Simulation summary

When TlSbO2 (No. 9) is calculated with r2SCAN+rVV10, the shear modulus G is 9 GPa and the elastic modulus is 25 GPa. When indium phosphate (No. 62) is calculated with DFT-r2SCAN, the shear modulus G is 55 GPa and the elastic modulus is 141 GPa. When Pt3Cd7 (No. 146) is calculated with DFT-r2SCAN, the shear modulus G is 26 GPa and the elastic modulus is 67 GPa. We ran DFT-r2SCAN on MgCo2Ge2 (No. 139) and found that its shear modulus G is 41 GPa and its elastic modulus is 112 GPa. We ran DFT-r2SCAN on Y3NbO7 (No. 20) and found that its shear modulus G is 83 GPa and its elastic modulus is 209 GPa. Measurements on Y3NbO7 (Fm-3m) find a Young's modulus of 236 GPa. We ran r2SCAN+rVV10 on chalcopyrite cadmium silicon arsenide (No. 122) and found that its shear modulus G is 34 GPa and its elastic modulus is 89 GPa. When CeCoGa (Pnma) is calculated with DFT-r2SCAN, the shear modulus G is 51 GPa and the elastic modulus is 123 GPa. We ran DFT-r2SCAN on Lu15Ga5Sn4 (No. 63) and found that its shear modulus G is 54 GPa and its elastic modulus is 128 GPa.